When a bilayer of GaSe-type Ga2SSe (Se-Ga-Ga-S from the bottom) on ZrS2 in AbC AbbA stacking (sites lettered from the bottom, anions in capitals, strained to a common lattice) is calculated with optB86b-vdW (remark: not checked against measurements), the electrostatic potential step Δφ across the slab (vacuum above minus below) is -146.2 mV, the interlayer shear mode of rigid layers is 18.1 cm^-1 and the interlayer breathing mode of rigid layers is 34.1 cm^-1.
When a bilayer of GaSe-type Ga2SSe (S-Ga-Ga-Se from the bottom) on GaS midway between AbbA BaaB and AbbA CbbC stacking (site letters run upward, cations lowercase and anions uppercase, layers constrained to equal in-plane lattice constants) is calculated with optB86b-vdW (remark: not checked against measurements), the electrostatic potential step Δφ across the slab (vacuum above minus below) is 249.9 mV.
When a PtSe2-supported PtSSe layer (S-Pt-Se bottom to top) in AbC CbA registry (site letters run upward, cations lowercase and anions uppercase, layers constrained to equal in-plane lattice constants) is calculated with HSE06-D3(BJ) on r²SCAN+rVV10 geometries (remark: not checked against measurements), the electrostatic potential step Δφ across the slab (vacuum above minus below) is 731.9 mV.
We ran HSE06-D3(BJ) on r²SCAN+rVV10 geometries on a bilayer of GaSe-type GaInTe2 (Te-In-Ga-Te from the bottom) on GaSe-type GaInTe2 (Te-Ga-In-Te from the bottom) in AbbA BccB stacking (stacking sequence read from the bottom up, capital letters denote anions) (remark: not checked against measurements) and found that its electrostatic potential step Δφ across the slab (vacuum above minus below) is -26.5 mV.